First-principles data

Formula; Space group; Theory; Electronic density of states near the Fermi level (within about 0.4 eV) [states/eV per atom]
BaCu2; Cmmm; SOGGA; 0.444